LaIn2O4I (P4/mmm, No. 123) by mBEEF → volume per atom 19 Å^3/atom